According to PBEsol, a sheet of SnPt2S2Te3Se (-1.2% uniaxial strain along a shortest lattice vector) (remark: doubtful) has a hole mass (harmonic mean over directions) of 0.598 m_e. According to r2SCAN, a two-dimensional structure of Zr2S3Se (-0.8% biaxial strain in its plane) (remark: doubtful) has a hole mass (harmonic mean over directions) of 1.190 m_e.